Calculated properties

formula; case; theory; remark; depth z of the projectile 0.7 fs into the simulation [angstrom]; depth z of the projectile 5.8 fs into the simulation [angstrom]; depth z of the projectile 10.9 fs into the simulation [angstrom]; depth z of the projectile 16.3 fs into the simulation [angstrom]; depth z of the projectile 21 fs into the simulation [angstrom]; depth z of the projectile 24.9 fs into the simulation [angstrom]
(100) face of TiN with no adsorbed species; one impact of a neutral 25 eV Cl atom, incident along the normal, on a line that passes 1.08 Å from N at the top and 1.12 Å from Ti 0.2 Å below the top, slab at 0 K, depths below the host's highest atom, negative above it; r²SCAN molecular dynamics; one trajectory, not a mean; -3.21; -2.58; -1.95; -1.33; -0.89; -0.66